Relaxed structures from a DFT study of Au on Al's site at the Al core of the 30° Shockley partial in AlSb (F-43m)

They can include metastable forms and reference structures, such as a clean host or a free molecule. Learned potentials proposed many of the starting structures, and made any amorphous part.

The defect in the dipole's cell (Al287AuSb288, charge -1, net moment 1 μB), relaxed in r2SCAN:
576
Lattice="23.3494 -21.4254 1.0394 22.1577 21.4254 -0.9375 0 0 17.4789" pbc="T T T"
Sb 13.613 10.271 -0.421
Al 31.296 11.135 -0.325
Al 16.155 11.159 -0.281
Sb 16.177 13.846 -0.274
Sb 18.733 6.683 -0.219
Sb 26.312 6.664 -0.179
Al 28.828 7.549 -0.235
Al 21.263 7.562 -0.18
Sb 21.234 10.235 -0.194
Sb 28.792 10.222 -0.239
Al 23.758 11.121 -0.186
Al 18.725 14.705 -0.161
Al 26.276 14.687 -0.177
Al 26.388 3.991 -0.12
Sb 23.76 13.796 -0.146
Sb 26.304 17.363 -0.092
Al 24.002 0.429 0.035
Al 16.574 0.458 0.044
Sb 18.83 17.377 -0.038
Al 21.355 18.282 -0.02
Sb 14.119 -0.488 0.135
Al 29.269 -3.122 0.239
Al 14.142 -3.17 0.3
Sb 34.486 -3.887 0.367
Al 11.687 -6.871 0.504
Al 34.46 -6.587 0.491
Sb 11.714 -4.24 0.51
Sb 9.138 -7.634 0.645
Al 6.647 -3.151 0.776
Al 37.057 -3.046 0.877
Sb 6.701 -0.457 0.936
Al 4.251 0.486 1.051
Sb 44.911 -0.461 1.18
Al 42.41 0.452 1.249
Sb 4.611 3.143 1.325
Sb 37.212 -0.394 1.401
Al 7.178 4.016 1.395
Sb 7.241 6.696 1.492
Al 37.58 4.086 1.645
Sb 37.619 6.747 1.673
Al 9.792 7.559 1.694
Al 12.349 11.188 1.745
Sb 12.441 3.077 1.822
Sb 35.073 3.26 1.823
Al 32.586 7.618 1.816
Sb 32.568 10.279 1.839
Al 14.969 4.012 1.945
Sb 14.911 6.69 1.856
Sb 30.095 6.675 1.943
Al 17.449 7.576 1.948
Sb 17.43 10.254 1.916
Sb 10.44 -0.67 2
Al 30.16 3.997 2.008
Sb 22.53 6.667 2.012
Al 25.051 7.552 2.006
Sb 25.017 10.225 1.994
Al 19.966 11.13 1.987
Al 27.535 11.111 1.954
Sb 19.982 13.805 2.026
Sb 27.526 13.783 1.989
Al 22.51 14.696 2.05
Sb 32.749 -0.45 2.119
Sb 20.078 3.11 2.061
Sb 27.653 3.103 2.07
Al 22.601 3.995 2.077
Al 25.095 18.28 2.126
Sb 25.301 -0.462 2.216
Al 20.239 0.443 2.238
Al 27.813 0.43 2.178
Sb 22.578 17.371 2.156
Sb 17.73 -0.451 2.289
Al 12.823 0.451 2.252
Sb 20.407 -18.293 2.414
Al 22.924 -17.391 2.37
Sb 22.995 -14.714 2.448
Al 22.991 -6.69 2.446
Sb 22.926 -4.017 2.372
Al 17.876 -3.124 2.401
Al 25.449 -3.132 2.374
Al 17.973 -13.808 2.517
Al 25.522 -13.822 2.454
Sb 17.977 -11.136 2.54
Sb 25.55 -11.145 2.481
Al 20.494 -10.251 2.487
Al 28.083 -10.257 2.524
Sb 20.47 -7.577 2.466
Sb 28.078 -7.579 2.491
Sb 15.376 -4.034 2.5
Sb 30.576 -4.006 2.462
Al 33.113 -3.079 2.495
Al 15.421 -6.71 2.553
Al 30.614 -6.683 2.563
Al 10.403 -3.285 2.622
Al 35.065 0.718 2.631
Sb 33.17 -11.171 2.678
Al 12.936 -10.293 2.683
Sb 12.922 -7.629 2.715
Sb 35.721 -7.542 2.716
Al 7.877 -6.759 2.845
Sb 7.891 -4.094 2.908
Al 38.273 -6.687 2.956
Al 8.165 0.459 3.005
Sb 38.331 -4.01 3.061
Al 40.895 -3.143 3.177
Sb 3.087 -0.462 3.246
Al 0.593 0.456 3.314
Sb 41.158 -0.472 3.414
Al 38.656 0.393 3.54
Sb 8.502 3.085 3.563
Sb 38.804 3.099 3.776
Al 11.079 3.916 3.94
Sb 11.076 6.62 3.91
Al 36.366 7.607 3.879
Al 33.87 4.174 4.018
Sb 33.828 6.815 4.007
Al 13.611 7.56 4.02
Sb 13.613 10.254 3.957
Al 31.31 11.135 4.044
Sb 18.727 6.67 4.144
Al 28.835 7.563 4.132
Sb 28.799 10.236 4.129
Al 16.155 11.139 4.094
Sb 16.176 13.821 4.117
Sb 16.255 3.114 4.171
Sb 31.426 3.102 4.18
Al 18.793 3.998 4.225
Al 26.388 3.993 4.248
Sb 26.32 6.668 4.189
Al 21.258 7.557 4.189
Sb 21.235 10.232 4.172
Al 23.76 11.121 4.183
Sb 23.773 13.798 4.22
Al 18.717 14.698 4.214
Al 26.293 14.693 4.191
Al 31.526 0.403 4.329
Sb 23.875 3.105 4.272
Sb 18.775 17.373 4.328
Sb 26.354 17.374 4.277
Al 21.31 18.277 4.347
Sb 21.535 -0.456 4.412
Sb 29.021 -0.464 4.406
Al 24.04 0.435 4.392
Al 16.408 0.45 4.441
Sb 24.168 -18.291 4.55
Al 21.655 -3.128 4.545
Al 19.146 -17.403 4.616
Al 26.702 -17.385 4.559
Sb 26.783 -14.709 4.643
Al 21.731 -13.826 4.641
Sb 24.259 -7.582 4.639
Sb 19.146 -4.021 4.583
Sb 26.733 -4.024 4.578
Al 29.265 -3.127 4.615
Sb 13.879 -0.47 4.562
Sb 19.214 -14.722 4.685
Al 29.322 -13.821 4.708
Sb 21.751 -11.147 4.669
Sb 29.362 -11.139 4.723
Al 16.72 -10.259 4.737
Al 24.275 -10.257 4.663
Sb 16.697 -7.589 4.723
Al 19.208 -6.694 4.653
Al 26.79 -6.698 4.662
Al 14.1 -3.14 4.675
Sb 14.213 -11.162 4.838
Al 31.904 -10.246 4.839
Sb 31.921 -7.552 4.776
Sb 34.487 -3.903 4.761
Al 11.628 -6.7 4.883
Al 34.459 -6.607 4.872
Sb 11.593 -4.001 4.895
Sb 9.132 -7.621 5.016
Al 6.717 -3.157 5.142
Sb 6.979 -0.474 5.246
Al 35.117 0.712 5.246
Al 37.074 -3.105 5.258
Al 4.447 0.453 5.384
Sb 44.822 -0.465 5.573
Al 42.32 0.441 5.66
Sb 4.64 3.126 5.686
Al 7.195 4.005 5.746
Sb 37.428 -0.48 5.75
Sb 7.249 6.686 5.851
Al 37.607 4.07 5.982
Sb 37.628 6.734 6.041
Sb 35.114 3.23 6.148
Al 9.796 7.553 6.059
Al 12.347 11.179 6.118
Sb 12.399 3.048 6.215
Sb 14.899 6.664 6.233
Al 32.582 7.621 6.22
Sb 32.566 10.281 6.223
Al 14.945 3.982 6.325
Al 30.151 4.002 6.346
Sb 30.089 6.679 6.312
Al 17.444 7.547 6.315
Sb 17.436 10.22 6.278
Al 27.532 11.106 6.325
Sb 20.082 3.113 6.429
Sb 27.645 3.104 6.438
Al 22.604 3.996 6.446
Sb 22.53 6.668 6.381
Al 25.051 7.551 6.372
Sb 25.014 10.224 6.364
Al 19.966 11.119 6.353
Sb 19.99 13.795 6.388
Sb 27.519 13.776 6.365
Al 22.515 14.693 6.411
Sb 32.956 -0.398 6.475
Sb 22.577 17.369 6.503
Al 25.097 18.283 6.474
Sb 17.759 -0.456 6.59
Sb 25.27 -0.465 6.605
Al 20.259 0.445 6.571
Al 27.774 0.43 6.579
Al 22.905 -17.395 6.745
Sb 22.917 -4.021 6.743
Al 25.437 -3.135 6.739
Sb 20.383 -18.303 6.789
Sb 22.985 -14.718 6.82
Al 25.512 -13.818 6.826
Sb 20.466 -7.579 6.842
Al 22.986 -6.694 6.818
Sb 15.379 -4.04 6.841
Sb 30.59 -3.989 6.83
Al 17.878 -3.128 6.757
Al 12.665 0.43 6.805
Al 17.977 -13.811 6.886
Sb 17.977 -11.139 6.915
Sb 25.547 -11.141 6.851
Al 20.493 -10.253 6.86
Al 28.082 -10.252 6.898
Sb 28.082 -7.573 6.861
Al 15.426 -6.715 6.909
Al 30.621 -6.672 6.937
Al 33.132 -3.051 6.881
Sb 33.169 -11.178 7.048
Al 12.936 -10.298 7.022
Sb 12.925 -7.635 7.012
Sb 35.713 -7.552 7.097
Al 7.87 -6.77 7.225
Al 10.378 -3.281 7.199
Al 38.265 -6.702 7.343
Sb 7.87 -4.109 7.318
Sb 38.3 -4.025 7.47
Sb 3.124 -0.456 7.537
Al 40.861 -3.149 7.566
Al 0.62 0.452 7.632
Al 8.004 0.485 7.561
Sb 10.372 -0.663 7.813
Sb 41.053 -0.47 7.839
Al 38.541 0.446 8.016
Sb 8.463 3.114 7.955
Sb 38.779 3.128 8.163
Al 36.365 7.601 8.246
Al 11.056 3.929 8.323
Sb 11.065 6.626 8.284
Sb 13.612 10.248 8.328
Al 33.873 4.041 8.369
Sb 33.854 6.717 8.366
Al 13.605 7.558 8.39
Al 31.294 11.135 8.416
Sb 16.276 3.115 8.54
Sb 31.39 3.129 8.538
Sb 18.731 6.682 8.521
Al 28.826 7.55 8.505
Sb 21.232 10.235 8.545
Sb 28.791 10.222 8.501
Al 16.165 11.105 8.451
Sb 16.203 13.77 8.461
Al 31.614 0.465 8.628
Sb 23.87 3.102 8.644
Al 18.802 4.012 8.595
Al 26.386 3.991 8.62
Sb 26.31 6.664 8.56
Al 21.262 7.562 8.56
Al 23.756 11.12 8.553
Sb 23.759 13.795 8.593
Al 18.727 14.691 8.574
Al 26.275 14.686 8.562
Sb 26.305 17.361 8.647
Sb 29.098 -0.454 8.74
Sb 18.799 17.365 8.683
Al 21.331 18.273 8.705
Sb 21.487 -0.456 8.793
Al 24 0.429 8.773
Al 16.573 0.458 8.784
Sb 24.172 -18.296 8.91
Al 26.707 -17.392 8.915
Sb 26.722 -4.02 8.938
Al 21.644 -3.127 8.917
Sb 14.119 -0.488 8.875
Al 19.137 -17.411 8.997
Sb 26.783 -14.715 9.003
Al 21.726 -13.83 9.015
Sb 21.75 -11.152 9.04
Al 24.274 -10.259 9.034
Sb 24.26 -7.584 9.007
Al 19.194 -6.693 9.025
Al 26.789 -6.695 9.029
Sb 19.13 -4.017 8.955
Al 14.143 -3.17 9.04
Al 29.248 -3.124 8.968
Sb 19.209 -14.729 9.059
Al 29.325 -13.835 9.07
Sb 29.359 -11.151 9.091
Al 16.706 -10.261 9.108
Sb 16.679 -7.587 9.096
Sb 31.911 -7.561 9.149
Sb 34.455 -3.91 9.15
Sb 14.192 -11.15 9.208
Al 31.899 -10.253 9.209
Al 11.686 -6.871 9.245
Al 34.448 -6.611 9.252
Sb 11.715 -4.24 9.252
Sb 9.137 -7.634 9.386
Al 6.647 -3.152 9.515
Al 37.035 -3.119 9.691
Sb 6.7 -0.458 9.676
Al 4.249 0.483 9.79
Sb 44.888 -0.469 9.92
Al 42.375 0.424 10.006
Sb 4.609 3.14 10.065
Al 7.176 4.013 10.135
Sb 37.211 -0.457 10.166
Sb 7.237 6.691 10.233
Al 37.579 4.046 10.392
Sb 37.62 6.717 10.414
Al 9.789 7.553 10.435
Al 12.342 11.183 10.486
Sb 12.441 3.075 10.563
Sb 35.072 3.224 10.567
Sb 14.912 6.686 10.601
Al 32.587 7.613 10.552
Sb 32.568 10.275 10.576
Sb 10.439 -0.67 10.739
Al 14.969 4.01 10.688
Al 30.159 3.997 10.746
Sb 30.094 6.675 10.681
Al 17.45 7.571 10.694
Al 25.049 7.553 10.746
Sb 17.431 10.245 10.668
Sb 25.014 10.226 10.735
Al 19.965 11.13 10.728
Al 27.532 11.11 10.694
Sb 27.523 13.783 10.729
Sb 20.077 3.112 10.803
Sb 27.652 3.102 10.807
Al 22.6 3.996 10.817
Sb 22.527 6.669 10.753
Sb 19.981 13.805 10.768
Al 22.507 14.695 10.788
Sb 32.745 -0.463 10.863
Al 27.812 0.427 10.915
Sb 22.568 17.371 10.883
Al 25.087 18.279 10.859
Sb 17.731 -0.451 11.029
Sb 25.299 -0.463 10.952
Al 12.823 0.45 10.992
Al 20.239 0.445 10.979
Al 22.909 -17.402 11.111
Sb 22.923 -4.02 11.109
Al 17.877 -3.124 11.142
Al 25.446 -3.134 11.111
Sb 20.391 -18.316 11.157
Sb 22.986 -14.725 11.188
Al 25.513 -13.831 11.194
Sb 25.541 -11.154 11.221
Al 20.49 -10.256 11.227
Sb 20.468 -7.582 11.205
Sb 28.063 -7.59 11.229
Al 22.988 -6.693 11.185
Sb 15.377 -4.034 11.24
Sb 30.52 -4.018 11.185
Al 17.968 -13.819 11.258
Sb 17.974 -11.145 11.279
Al 28.073 -10.265 11.264
Al 15.421 -6.71 11.293
Al 30.595 -6.691 11.307
Al 33.044 -3.103 11.262
Sb 33.165 -11.18 11.42
Al 12.936 -10.295 11.422
Al 10.402 -3.285 11.362
Al 35.073 0.681 11.404
Sb 12.922 -7.63 11.454
Sb 35.721 -7.555 11.463
Al 7.875 -6.759 11.585
Sb 7.889 -4.094 11.649
Al 38.292 -6.733 11.662
Al 8.165 0.459 11.744
Sb 38.321 -4.106 11.822
Al 40.848 -3.193 11.915
Sb 3.082 -0.463 11.983
Al 0.585 0.45 12.049
Sb 41.134 -0.514 12.171
Sb 8.503 3.085 12.303
Al 38.62 0.313 12.352
Sb 38.793 3.049 12.528
Al 36.367 7.601 12.612
Al 11.079 3.918 12.68
Sb 11.077 6.621 12.65
Sb 33.829 6.809 12.741
Sb 13.614 10.26 12.698
Al 33.868 4.166 12.753
Al 13.611 7.566 12.761
Al 16.155 11.149 12.842
Al 31.31 11.135 12.781
Sb 16.256 3.114 12.914
Sb 31.421 3.102 12.918
Sb 18.726 6.675 12.894
Sb 26.32 6.667 12.927
Al 21.257 7.56 12.931
Al 28.835 7.562 12.871
Sb 21.233 10.235 12.915
Sb 28.798 10.235 12.868
Al 23.758 11.124 12.924
Sb 16.176 13.827 12.858
Al 26.29 14.694 12.931
Sb 23.876 3.104 13.011
Al 18.793 4.002 12.97
Al 26.389 3.992 12.986
Sb 23.769 13.801 12.961
Al 18.715 14.702 12.957
Sb 26.347 17.375 13.013
Sb 29.015 -0.467 13.143
Al 24.042 0.434 13.131
Al 31.519 0.404 13.064
Sb 18.78 17.375 13.064
Al 21.309 18.275 13.079
Sb 21.536 -0.457 13.152
Al 16.408 0.451 13.182
Sb 24.164 -18.296 13.287
Al 26.698 -17.389 13.297
Sb 19.148 -4.022 13.323
Sb 26.721 -4.028 13.32
Al 21.659 -3.128 13.287
Sb 13.88 -0.469 13.302
Al 19.126 -17.421 13.358
Sb 19.207 -14.736 13.425
Sb 26.779 -14.713 13.382
Al 21.723 -13.834 13.381
Al 29.318 -13.824 13.447
Sb 21.746 -11.154 13.409
Al 24.27 -10.262 13.402
Sb 24.254 -7.586 13.379
Al 19.208 -6.695 13.392
Al 26.784 -6.701 13.403
Sb 34.465 -3.867 13.432
Al 14.1 -3.14 13.414
Al 29.25 -3.132 13.356
Sb 29.356 -11.144 13.462
Al 16.719 -10.261 13.475
Sb 16.697 -7.59 13.461
Sb 31.916 -7.556 13.508
Sb 14.214 -11.167 13.574
Al 31.896 -10.244 13.576
Al 11.627 -6.699 13.621
Al 34.437 -6.546 13.581
Sb 11.593 -4 13.635
Sb 9.132 -7.621 13.754
Al 6.712 -3.157 13.88
Au 37.041 -3.138 13.986
Sb 6.979 -0.473 13.985
Al 35.122 0.707 14.031
Al 4.448 0.455 14.12
Sb 44.824 -0.467 14.313
Al 42.321 0.435 14.393
Sb 4.642 3.128 14.423
Al 7.197 4.009 14.484
Sb 37.381 -0.506 14.589
Sb 7.254 6.692 14.589
Al 37.601 4.068 14.717
Sb 37.627 6.735 14.777
Al 9.801 7.566 14.796
Al 12.352 11.222 14.847
Sb 35.104 3.241 14.893
Sb 12.4 3.05 14.956
Sb 14.9 6.669 14.974
Al 32.582 7.622 14.953
Sb 17.429 10.24 15.034
Sb 32.566 10.282 14.959
Al 14.946 3.986 15.066
Al 30.151 4.002 15.085
Sb 22.531 6.669 15.121
Sb 30.089 6.679 15.051
Al 17.441 7.563 15.063
Al 25.053 7.551 15.112
Sb 25.015 10.224 15.104
Al 19.965 11.125 15.097
Al 27.532 11.106 15.064
Sb 19.987 13.8 15.133
Sb 27.518 13.777 15.105
Sb 32.939 -0.398 15.209
Sb 20.084 3.113 15.17
Sb 27.645 3.102 15.178
Al 22.606 3.996 15.186
Al 22.512 14.696 15.154
Sb 22.575 17.373 15.243
Al 25.095 18.284 15.214
Sb 17.761 -0.457 15.33
Sb 25.271 -0.466 15.346
Al 20.261 0.444 15.311
Al 27.774 0.428 15.317
Sb 20.385 -18.305 15.523
Al 22.904 -17.394 15.481
Sb 22.921 -4.021 15.487
Al 17.879 -3.129 15.496
Al 25.442 -3.136 15.487
Al 12.665 0.431 15.544
Sb 22.986 -14.717 15.558
Al 17.975 -13.809 15.623
Al 25.512 -13.817 15.565
Sb 25.547 -11.14 15.591
Al 20.493 -10.252 15.599
Al 28.081 -10.25 15.636
Sb 20.467 -7.579 15.582
Sb 28.083 -7.572 15.6
Al 15.426 -6.714 15.647
Al 22.987 -6.694 15.559
Sb 15.38 -4.04 15.58
Sb 30.584 -3.984 15.57
Al 33.135 -3.057 15.556
Sb 17.977 -11.137 15.653
Sb 12.925 -7.635 15.748
Al 30.621 -6.665 15.666
Sb 33.178 -11.162 15.783
Al 12.936 -10.298 15.756
Sb 35.718 -7.502 15.806
Al 10.376 -3.28 15.937
Al 7.87 -6.769 15.963
Al 38.263 -6.609 16.049
Sb 7.867 -4.108 16.055
Sb 38.382 -3.922 16.189
Al 40.92 -3.119 16.323
Sb 3.131 -0.455 16.275
Al 8.004 0.488 16.3
Al 0.63 0.456 16.365
Sb 10.371 -0.662 16.552
Sb 41.066 -0.439 16.587
Al 38.557 0.512 16.734
Sb 8.465 3.117 16.694
Sb 38.795 3.179 16.908
Sb 11.069 6.636 17.021
Al 36.363 7.611 16.979
Al 11.057 3.936 17.061
Al 33.865 4.061 17.103
Sb 33.851 6.732 17.106
Al 13.607 7.575 17.126
Sb 16.277 3.115 17.279
Sb 31.39 3.131 17.279
Al 18.803 4.012 17.334
Al 31.608 0.465 17.355
Sb 23.872 3.101 17.384
Sb 21.489 -0.457 17.533
Sb 29.096 -0.454 17.483
Sb 24.177 -18.291 17.646
Al 19.155 -17.389 17.732
Al 26.712 -17.387 17.652
Sb 26.788 -14.71 17.741
Sb 24.266 -7.578 17.748
Sb 19.131 -4.017 17.695
Sb 26.737 -4.016 17.689
Al 21.645 -3.127 17.658
Sb 19.218 -14.711 17.796
Al 21.734 -13.82 17.753
Al 29.329 -13.829 17.808
Sb 21.756 -11.143 17.779
Sb 29.366 -11.144 17.828
Al 16.707 -10.259 17.846
Al 24.279 -10.253 17.774
Sb 16.68 -7.585 17.835
Al 19.195 -6.691 17.764
Al 26.796 -6.691 17.77
Sb 14.191 -11.142 17.944
Al 31.906 -10.241 17.943
Sb 31.923 -7.547 17.88
